Simulation summary

clean NiSi(010) (Pnma setting, b the shortest axis), N atom (bonded to H, C and N, and to Ni of the surface) of intact adsorbed benzotriazole, θ = 0.89 nm⁻² by PBEsol ΔSCF on r2SCAN+rVV10 geometries (remark: its lab check passed, but had no case like this; the thin slab distorts; the surface is metastable, as it has a lower form) → Fermi-referenced N 1s XPS binding energy calibrated to a single measured peak 400.52 eV
the gas-phase dissociation GeH3(iPr)⁺ → GeH2(iPr) + H⁺ by ωB97M-V//ωB97X-D3(BJ) (remark: not checked against measurements) → dissociation energy at 0 K 8.06 eV
the gas-phase dissociative ionization e⁻ + SiF3Br → SiF2Br⁺ + F + 2 e⁻ by ωB97M-V//ωB97X-D3(BJ) (remark: not checked against measurements) → thermochemical threshold at 0 K 15.13 eV
amorphous phase of In-Ga-Zn-O with 1:3:2 cation stoichiometry, Zn atom (bonded to 4 O; 3.39 Å from the defect) at an O vacancy holding one H (charge -1; as H on metal; the missing O was bonded to 2 In and 1 Ga; nearest metals In at 1.4 Å, In at 1.8 Å, Ga at 2.3 Å, Zn at 3.4 Å and Zn at 3.4 Å) by HSE06 on r2SCAN geometries (remark: such values missed their lab check; a learned potential made the glass; metals trap two of the electrons, and in HSE06 such forms are almost never as stable as charge +1) → C_Q (e²qQ/h) of ⁶⁷Zn 32.4 MHz
gaseous ReI3, name: rhenium triiodide by ωB97M-V without VV10//ωB97X-D3(BJ) (remark: not checked against measurements) → electronic contribution to the mean static polarizability 22.9 Å3
fcc Rh(001) / 4 atomic planes of rock-salt TiN(001) / fcc Rh(001) junction, films in order from the bottom, supercell of 5/4/5 surface cells, strained ≤ 0.3% to match, close-packed rows of each film at 27° then 27° to those of the film below by r²SCAN (remark: an idealized interface) → interplanar separation across the lower Rh/TiN interface 2.27 angstrom, smallest rhodium-nitrogen distance between the lower Rh and the TiN 2.14 angstrom, smallest rhodium-titanium distance between the lower Rh and the TiN 2.47 angstrom
InGaZnO₄ (amorphous, quench rate = 270 K/ps), In atom (neighbours O at 2.15, 2.26, 2.30 and 2.31 Å; nearest metal Zn at 3.13 Å; 3.27 Å from the defect) with the most spin in its sphere at an O vacancy holding one H (charge 0; as H on metal; the missing O was bonded to 2 In and 1 Ga; nearest metals Ga at 1.7 Å, In at 2.3 Å, In at 3.3 Å, Ga at 3.5 Å and Zn at 3.7 Å) by LAK on r2SCAN geometries (remark: a learned potential made the glass; this form is never the stable one in HSE06) → s-like net spin within the atom's PAW radius 0.233 electrons, p-orbital spin population in the atom's PAW sphere 0.085 electrons, d-projected spin population within the atomic PAW sphere -0.006 electrons
borophosphosilicate glass with three B and two P to 14 Si (modelled as Si28B6P4O75), reaction P=O + HF → P(F)-OH of one molecule with one P=O bond, at one 1.45 Å bond picked as typical, with the attacked P bonded to O at 1.45, O at 1.57, O at 1.57 and O at 1.58 Å, and the double bond's O to P at 1.45 Å, the 2nd of 2 such, at the transition state by r2SCAN+rVV10 (remark: the glass is a bond-switching model) → net Bader charge of the phosphorus atom under attack 3.76 e, net charge of the double-bond O atom (Bader partitioning) -1.42 e, Bader effective charge of the F atom originating from the molecule -0.78 e, Bader charge q(H) of the transferred atom 0.68 e
gas-phase dissociation Htfac → CF3C(OH)CHC(O)CH2 + H, parent molecule: trifluoroacetylacetone (enol) by ωB97M-V//ωB97X-D3(BJ) (remark: not checked against measurements) → bond strength (BDE, 0 K) 4.08 eV
SiH(NMe2)3 adsorbed on bare Cu2O(111), coverage 0.81 per nm², reacted: split into SiC6H18N3 (on Cu and O) and OH (with O from the surface, unbound), 1 Si-H bond opened by ωB97M-V//r2SCAN+rVV10 (remark: not checked against measurements; other products may be lower) → E_ads for reactive adsorption from the gas phase (negative if exothermic) -2.57 eV
one In atom on suspended single-layer h-BN with a 21.8° tilt GB made of 5-7 rings, B-B bonded, as adsorbed, incident from above by r2SCAN+rVV10 (remark: this method missed its lab check) → out-of-plane position relative to the sheet center plane 2.51 angstrom
aqueous cleavage of the B-O bond of B(OH)2-OSi(OH)3 (a cluster model of borosilicate glass) by water (helped by acetic acid), associative pathway, 3 additional explicit waters, etchant concentration 1 mol/L by PBE0-D3(BJ)/SMD//B3LYP-D4 (remark: this method missed its lab check; in ωB97M-V/SMD it lies below a neighboring minimum, so is no barrier from that side) → free energy of the second transition state (2 hydrogen transfers) with respect to the isolated reactants at 25 °C 32.2 kJ mol⁻¹
aqueous oxidation of the Si-Si bond of Si(SiH3)(CH3)(OH)-SiH3 (a cluster model of silicon with carbon) by HO2⁻, explicit solvation by 3 extra waters, 1 molar etchant, oxidation in more than one elementary step by DLPNO-CCSD(T)/CBS//B3LYP-D4 plus ωB97M-V/SMD solvation (remark: this method missed its lab check) → Gibbs energy of activation at 25 °C taken as the largest increase from the reactants or any preceding minimum 43.0 kJ mol⁻¹, log10(k_Eyring/s⁻¹) per bond at 25 °C with 1 mol/L etchant 5.3
the reaction SiH4* → SiH3* + H* on Si-terminated hexagonal MoSi2(10-11) by rev-vdW-DF2 (remark: the saddle is mainly another motion than the bond's breaking) → Si–H distance in the transition state, breaking bond 1.51 angstrom, TS imaginary mode frequency with a frozen slab (absolute value) 75 1/cm, net Bader charge of the adsorbate at the transition state -0.02 e, zero-point energy correction to the forward activation energy -0.01 eV
bare (110) face of molybdenum, (benzene)(1,3-cyclohexadiene)ruthenium adsorbed, supercell area of 1.12 nm² by r2SCAN+rVV10 (remark: crowded by its periodic images; the adsorbed molecule has a nearly broken bond) → nearest-neighbor distance from the molecule's Ru to surface Mo 2.45 angstrom, nearest-neighbor distance from the molecule's C to surface Mo 2.17 angstrom, maximum relative elongation of the molecule's Ru–C bonds on adsorption 68 %, adsorbate net charge from Bader analysis -1.86 e
H_i in a-In-Ga-O (In:Ga = 1:1), E_F − E_CBM = 0, Δμ = 0 with respect to ½H₂ by HSE06 (relaxed in HSE06) (remark: a learned potential made the glass; not checked against measurements; some of its traps are shallow in r2SCAN, and may ionise in a larger cell) → formation energy standard deviation among defect sites, charge -1 0.40 eV
Mn substitution at W paired with a neighbouring H adatom, free-standing 2D 2H-WSe₂ by HSE06 (remark: the same atoms are lower as another defect; may be a broken-symmetry spin state; such sites, shapes and spins missed their lab check) → total magnetic moment (spin only) in charge state +1 1 μ_B, total magnetic moment (spin only) in charge state 0 2 μ_B
the reaction AlH2Cl* → AlHCl* + H* on Al-terminated Al3Ti(110) by harmonic transition-state theory on optB88-vdW//rev-vdW-DF2 (remark: the same calculation in rev-vdW-DF2 missed its lab check on barriers) → log10 k_f(200 °C) in s⁻¹ 9.4, log10 k_f(300 °C) in s⁻¹ 10.1, log10 k_f(400 °C) in s⁻¹ 10.7, log10 of the backward rate constant in site⁻¹ s⁻¹ at 300 °C and unit coverages 10.5, log10 of the reactive uptake coefficient per gas-surface collision at T = 300 °C 0.0
gas-phase dissociative ionization e⁻ + nPrOH → CH3CH2CH2O + H⁺ + 2 e⁻, parent molecule: 1-propanol by r2SCAN-D4//ωB97X-D3(BJ) → thermochemical threshold at 0 K 17.74 eV
amorphous phase of In-Ga-Zn-O with 3:1:2 cation stoichiometry, In atom (neighbours O at 2.08, 2.10, 2.13, 2.16, 2.21 and 2.47 Å; nearest metal In at 3.12 Å; 5.01 Å from the defect) at an O vacancy (charge +1; the missing O was bonded to 2 In, 1 Ga and 1 Zn; nearest metals In at 1.7 Å, In at 1.9 Å, Ga at 2.2 Å, Zn at 3.0 Å and Ga at 3.4 Å) by HSE06 on r2SCAN geometries (remark: a learned potential made the glass; it may ionize in a larger cell; this form is never the stable one in HSE06) → s-like net spin within the atom's PAW radius 0.002 electrons, p-orbital spin population in the atom's PAW sphere 0.001 electrons, d-projected spin population within the atomic PAW sphere 0.001 electrons
aqueous reaction between the HF₂⁻ anion and SiH₃-Br that breaks the Si–Br bond, associative pathway, 3 additional explicit waters, etchant concentration 1 mol/L by LC-ωPBE-D3(BJ)/SMD//B3LYP-D4 (remark: this method missed its lab check; no saddle was found, so a constrained structure stands in for it) → ΔG(isolated reactants → transition state 2) for cleavage of the Si–Br bond at 25 °C -3.7 kJ mol⁻¹
HF-adsorbed AlN(101̄0) (surface density 1.1 HF nm⁻², no preadsorbed species), cell area 0.93 nm² by r2SCAN+rVV10 → mean Bader charge of added F bonded to 1 Al -0.90 e, mean F-Al bond length for added F bonded to 1 Al 1.669 angstrom
α-cristobalite SiO₂(101) surface with 4.9 NH₂/nm², band of the bend of NH bonded to Hf and Si (one mode per cell) at the reacting site after the step N-H* + HfCl4 → N-HfCl3* + HCl, simulation cell of 1.6 nm² by HSE06-D3(BJ) (remark: not checked against measurements; one of several forms of this termination; the product may have lower forms) → absolute IR intensity A per cell (E-field perpendicular to the surface) 110 km/mol
c-Si, vacancy–selenium defect pair (V(Si)–Se(Si)), charge -1, spin 1/2, about Cs symmetry, nucleus: Se with 3 Si at 2.43 Å, part of the defect, 3.61 Å from the atom with the most spin by PBEsol on HSE06 geometries (remark: not a gapped ground state in this method; sensitive to the k-mesh; rough, as it's sensitive to the k-mesh; the isotropic part lacks core polarization; in a test radical the isotropic part was over 25% off the all-electron value) → A_iso(⁷⁷Se) 40.9 MHz, axial part b of the ⁷⁷Se hyperfine interaction (A∥ = a_iso + 2b) -2.82 MHz
interstitial O in amorphous Ga-Zn oxide (Ga:Zn = 1:1), charge -1, with O bonded to Ga at 1.83 Å, Zn at 1.98 Å, Ga at 2.00 Å by r²SCAN (remark: a learned potential made the glass) → net Bader charge of that oxygen atom -1.30 e
gas-phase fragmentation of CF₃NO⁺ to F⁺ and neutral CF₂NO, parent molecule: trifluoronitrosomethane by ωB97M-V//ωB97X-D3(BJ) (remark: not checked against measurements) → dissociation energy at 0 K 11.86 eV
AcBbA BcCaB-stacked bilayer In₂S₃ (α-In₂Se₃ structure) with the tetrahedral sides facing each other, atomic planes listed from the bottom, A/B/C for anions and a/b/c for cations by LDA (remark: not checked against measurements; a layer's own planes slip at some shifts, so it may keep its form only by symmetry) → vacuum-aligned VBM (upper-side vacuum) -7.161 eV, E_CBM − E_vac (top side) -6.245 eV
clean RuAl(110) surface after uptake of 16.0 S atoms/nm², reaction H2S(g) → S(surface) + H2(g), cell area 1.00 nm² by rev-vdW-DF2//r2SCAN+rVV10 (remark: r2SCAN+rVV10 missed its lab check; a rebuilt layer, which a real surface needn't reach; r2SCAN+rVV10's magnetism here may be an artefact) → average ΔE of reaction over the coverage range from zero to the present coverage -1.23 eV
Pd₁₅P₂ (R3̄, rhombohedral), r2SCAN-optimized geometry by r2SCAN + spin-orbit coupling + Boltzmann transport with a constant mean free path (remark: not checked against measurements) → transverse orbital magnetoresistance Δρ/ρ at Bλ = 100 T nm (averaged over three axes) 3.9 %, transverse orbital magnetoresistance Δρ/ρ at Bλ = 1000 T nm (averaged over three axes) 84 %, orbital contribution to the longitudinal magnetoresistance at Bλ = 100 T nm, averaged over x, y and z 2.2 %, orbital contribution to the longitudinal magnetoresistance at Bλ = 1000 T nm, averaged over x, y and z 35 %
amorphous phase of In-Ga-Zn-O with 3:2:1 cation stoichiometry, In atom (neighbours O at 2.15, 2.15, 2.15 and 2.31 Å; H at 2.19 Å; nearest metal Ga at 2.89 Å; 1.83 Å from the defect) at an O vacancy holding one H (charge 0; as H on metal; the missing O was bonded to 1 In, 2 Ga and 1 Zn; nearest metals In at 1.8 Å, Ga at 2.0 Å, Zn at 2.2 Å, Ga at 2.5 Å and Ga at 3.5 Å) by HSE06 on r2SCAN geometries (remark: not checked against measurements; a learned potential made the glass; it may ionize in a larger cell; this method's Ga and In couplings were 30 to 70% too small in two measured radicals; the isotropic part lacks core polarization; this form is never the stable one in HSE06) → A_iso(¹¹⁵In) 1423 MHz, principal ¹¹⁵In hyperfine coupling constant of least magnitude 1371 MHz, ¹¹⁵In hyperfine coupling tensor principal component (intermediate in magnitude) 1377 MHz, ¹¹⁵In HFCC (largest-magnitude principal component) 1521 MHz
anatase TiO2 (I41/amd), Ge on Ti's site, charge +1, spin 1/2, about Cs symmetry, nucleus: O with 1 Ge at 1.97 Å and 2 Ti at 2.09 to 2.30 Å, with the most spin by r2SCAN on HSE06 geometries (remark: in a test radical the isotropic part was over 25% off the all-electron value) → isotropic hyperfine interaction with the oxygen-17 nucleus -97.5 MHz, anisotropic ¹⁷O hyperfine coupling constant b (A∥ = a + 2b) -119 MHz
Cu (Fm3̄m, cubic), interstitial H paired with Mo substituting for Cu, supercell with 108 lattice sites by r²SCAN → Mo–H distance in the lowest-energy configuration found 1.87 angstrom